- trigonal TaWMo2S8 (space group P3m1, #156), at the lattice parameters of TaWMo2Se8: rev-vdW-DF2 (remark: doubtful) near-Fermi-level density of states (DOS, window half-width ≈ 0.4 eV) 0.190 states/eV per atom